SiO₂ (amorphous, 4.1 surface F per nm²), C atom (bonded to 3 H and N; C-N 1.45 Å; one of 3 alike) of intact adsorbed Hf(NEtMe)4, adsorbed at an areal density of 0.69/nm² by PBEsol ΔSCF on r²SCAN+rVV10 geometries (remark: its lab check passed, but had no case like this; one small patch, and a learned potential made the glass; the surface is metastable, as it has a lower form) => C 1s core ionization energy (relative to the vacuum level of the surface with no adsorbate, calibrated using one experimental peak) 291.27 eV
hydroxyl-terminated α-Al₂O₃(0001) at a bridging OH coverage of 15.3 nm⁻², C atom (in C10H14IrO4; bonded to H and 2 C; C-C 1.40 to 1.42 Å) of the adsorbed product of the step O-H* + Ir(acac)3 → O-Ir(acac)2* + Hacac, adsorbed at an areal density of 0.73/nm² by HSE06 ΔSCF on r²SCAN+rVV10 geometries (remark: its lab check passed, but had no case like this; the product may have lower forms) => C 1s core ionization energy (relative to the vacuum level of the surface with no adsorbate, calibrated using one experimental peak) 287.66 eV